{"formula": "interstitial O at the (11-21)[1-100] symmetric tilt grain boundary in hcp Ti", "case": "one O atom per 0.25 nm² of boundary, pulled along its normal at 0 K with the lateral lattice held, 36-site bicrystal 5.1 Å across at its narrowest with boundaries 13 Å apart, strain counted from the clean bicrystal's length, tension positive", "xc": "r²SCAN", "remark": "a lower structure of the boundary may exist; the cell's two boundaries interact; the boundary hardly binds this guest, so it's unlikely to reach this coverage; a rearranged structure's, as it has already given way in part", "normal stress (at 12% strain) [GPa]": 14.5, "normal stress (at 15% strain) [GPa]": 16.1, "normal stress (at 18% strain) [GPa]": 17.4, "normal stress (at 21% strain) [GPa]": 16.2, "normal stress (at 24% strain) [GPa]": 17.2, "normal stress (at 27% strain) [GPa]": 17.8}
{"formula": "Σ5 (310)[001] symmetric tilt grain boundary in CsCl-type NiAl", "case": "pulled along its normal at 0 K with the lateral lattice held, 112-site bicrystal 5.7 Å across at its narrowest with boundaries 13 Å apart, 450 eV cutoff, strain counted from the clean bicrystal's length, tension positive", "xc": "RPBE", "normal stress (at 15.75% strain) [GPa]": 12.3, "normal stress (at 16.5% strain) [GPa]": 12.8}
{"formula": "Ga substituting for Al at the Σ9 (221)[1-10] symmetric tilt grain boundary in fcc Al", "case": "one Ga atom per 0.48 nm² of boundary, pulled along its normal at 0 K with the lateral lattice held, 80-site bicrystal 5.6 Å across at its narrowest with boundaries 14 Å apart, strain counted from the clean bicrystal's length, tension positive", "xc": "RPBE", "normal stress (at 18% strain) [GPa]": 7.5, "normal stress (at 18.75% strain) [GPa]": 7.7}
{"formula": "Σ3 (112)[1-10] symmetric tilt grain boundary in bcc W", "case": "pulled along its normal at 0 K with the lateral lattice held, 20-site bicrystal 2.7 Å across at its narrowest with boundaries 13 Å apart, 450 eV cutoff, strain counted from the clean bicrystal's length, tension positive", "xc": "RPBE", "normal stress (at 18% strain) [GPa]": 41.5, "normal stress (at 21% strain) [GPa]": 43.4, "normal stress (at 21.75% strain) [GPa]": 43.8}